Calculated properties

formula & symmetry & case & theory & remark & result \\
\hline
SiTe & Fm-3m & - & r2SCAN+rVV10 & - & shear elastic modulus 47 GPa; modulus of elasticity 111 GPa \\
AuLaPd & Cmcm & (131) facet & DFT (r2SCAN) & - & specific surface energy 0.9 J/m^2 \\
InNbO$_{3}$ & R3m & - & hybrid DFT (HSE06) & - & calculated smallest valence-to-conduction band separation at the same k-point 1.51 eV; calculated band gap including spin-orbit coupling 1.26 eV \\
O$_{8}$P$_{2}$ScY & I$\bar{4}$m2 & - & G0W0 from r2SCAN (with r2SCAN's spin-orbit coupling added) & - & smallest direct bandgap in single-shot GW (G₀W₀) with spin–orbit effects 7.92 eV; calculated ΔE$_{g}$ (direct minus fundamental, SOC-corrected G0W0) 0.20 eV \\
Co$_{4}$TaTi$_{5}$ & P4/mmm & - & r2SCAN+DMFT at 600 K with a fixed double counting, paramagnetic & - & band gap of the paramagnetic state from DMFT 0.0 eV; max. local √⟨m_z²⟩ (DMFT) 1.60 Bohr magnetons; largest dynamically screened local magnetic moment along a single axis in the paramagnetic phase (DMFT) 0.44 Bohr magnetons \\
RbHTeO3 & P-1 & - & the RPA on the volume (on r2SCAN's orbitals) & - & volume in the random-phase approximation 16.93 Å³ per atom \\
SbSc$_{2}$Sn & Cmcm & - & DFT (r2SCAN) & - & volume 25 Å³ per atom \\
Sr3FeO6 & P21/c & (11-3) surface & DFT (r2SCAN) & - & specific surface energy 0.5 J/m^2 \\
BaF$_{5}$La & P4/nmm & - & DFT (r2SCAN) & - & bulk modulus B 85 GPa \\
CuPd$_{6}$Te & C2/m & - & DFT (r2SCAN) & - & magnetic moment 0.0 μ_B/atom \\
K2CuP & Cmcm & (100) surface & DFT (r2SCAN) & - & E$_{vac}$ − E$_{VBM}$ 1.5 eV \\
CsNaS & P4/nmm & - & DFT (r2SCAN) & - & D$_{calc}$ 3.44 g/cc; energy above the lowest-energy combination of other phases -41 meV per atom; atomisation energy per atom 2.86 eV/atom \\
Ba$_{6}$Ga$_{4}$O$_{15}$Y$_{2}$ & P2/c & - & DFT (r2SCAN) & - & bulk modulus B 99 GPa \\
HfV2O6 & Pbcn & - & derived from the RPA on the spins' coupling (on r2SCAN+U's orbitals) & too small to rank the orders & RPA stabilization energy of the lowest antiferro- or ferrimagnetic order over FM -0.4 meV per magnetic atom \\
Ge$_{5}$La$_{8}$Te & I$\bar{4}$ & (110) facet & DFT (r2SCAN) & - & specific surface energy 0.9 J/m^2 \\
Ag$_{2}$CdSnTe$_{4}$ & I$\bar{4}$2m & - & r2SCAN+rVV10 & - & magnetic moment 0.0 μ_B/atom \\
C$_{3}$Ti$_{2}$V$_{2}$ & R$\bar{3}$m & - & DFT (r2SCAN) & - & magnetic moment 0.0 μ_B/atom \\
Ag$_{2}$BaCl$_{6}$ & Immm & - & hybrid DFT (HSE06) & - & calculated energy gap 0.0 eV \\
FeLa$_{2}$LiO$_{6}$ & R$\bar{3}$ & - & r2SCAN+U & - & mean Li half-cell voltage on discharge to 1.5 V 2.68 V; lithium storage capacity with a lower cutoff voltage of 1.5 V 123 mAh/g; relative volume change upon reaction with lithium down to 1.5 V 22 %; theoretical Fe redox share of the capacity, assuming full reduction 100 % \\
gamma-eucryptite (AlLiO$_{4}$Si) & - & - & diffusion Monte Carlo on cohesion (with LDA's fixed nodes) & - & diffusion Monte Carlo cohesive energy 6.06 eV/atom \\
Mn2FeAl3 & P4/mmm & - & DFT (r2SCAN) & - & volume 13 Å³ per atom \\
half-Heusler LiMgSb & - & - & r2SCAN+rVV10 & - & formation energy per atom -0.5 eV/atom \\
HfTiC2 & R-3m & - & r2SCAN+DMFT at 600 K with a fixed double counting & - & spectral weight on magnetic ions normalised to the total at the poorer edge of the DMFT energy gap, assigned 0 if there is no gap or a broad band sets it 0.00 % \\
Ba$_{3}$FeNb$_{2}$O$_{9}$ & P$\bar{3}$m1 & - & DFT (r2SCAN) & the magnetic order is undecided & maximum on-site magnetic moment 3.59 Bohr magnetons; saturation magnetization 0.23 T; energy of the lowest non-ferromagnetic order relative to the ferromagnetic state 0.0 meV per magnetic atom \\